Calculated properties

With r²SCAN, we obtain for Sc4Se2S [Cmmm] a ρλ product along the least favorable axis of 41.4 ×10⁻¹⁶ Ω m².
Calculations on monoclinic La3YSe6 [P21/c] with r²SCAN+rVV10 yield an energy separation between the two highest valence bands of 0.13 eV.
Calculations on orthorhombic Cs2BO2(OH) [Pnma] with r²SCAN yield an average electron effective mass of 0.51 mₑ.
With r²SCAN, we obtain for Mn5Ga2Al [I4/mmm] a maximum spin moment within an atomic sphere of 3.81 Bohr magnetons.